{"formula": "trigonal ordered In₀.₇₅Al₀.₂₅P₀.₇₅As₀.₂₅", "sg": "P3m1, no. 156", "xc": "DFT-r2SCAN", "cell volume per atom [A^3/atom]": 25.0}